Task: estimate the B3LYP-D4/C-PCM result for the intermediate in the aqueous cleavage of the Zn-O bond of Zn(OH)(H2O)2-OZn(OH)(H2O)2 (a cluster model of an oxide of In, Ga, Zn or Sn, such as IGZO or ITO) by NH2OH (by its O) (3 further explicit waters, etchant at 1 mol/L, a path on which the metal first binds the new group; at this point: with the bond whole and a new group other than water on the metal).
Answer: length of the Zn–O bond to the leaving group 1.966 angstrom

Task: estimate the ωB97X-D3(BJ) result for gaseous Zn(OSiMe3) (name: (trimethylsiloxo)zinc).
Answer: R_Zn–O 1.803 angstrom

Q: What does B3LYP-D4/C-PCM give for the first transition state in the aqueous cleavage of the Zn-O bond of Zn(OH)(H2O)2-OIn(OH)2(H2O) (a cluster model of an oxide of In, Ga, Zn or Sn, such as IGZO or ITO) by oxalic acid (3 further explicit waters, etchant at 1 mol/L, a path on which the metal first binds the new group; at this point: Zn-O forms)?
A: The length of the Zn–O bond to the leaving group is 1.965 angstrom, the imaginary-mode frequency νi (magnitude) is 67 cm^-1, the r(Zn–O, forming) is 2.785 angstrom and the angle between the incoming and leaving groups at the reaction center is 69 degrees.

Task: estimate the B3LYP-D4/C-PCM result for the first transition state in the aqueous cleavage of the Zn-O bond of Zn(OH)(H2O)2-OZn(OH)(H2O)2 (a cluster model of an oxide of In, Ga, Zn or Sn, such as IGZO or ITO) by NH3 (3 further explicit waters, etchant at 1 mol/L, a path on which the metal first binds the new group; at this point: Zn-N forms).
Answer: length of the Zn–O bond to the leaving group 1.982 angstrom, imaginary-mode frequency νi (magnitude) 194 cm^-1, r(Zn–N, forming) 2.734 angstrom and angle between the incoming and leaving groups at the reaction center 91 degrees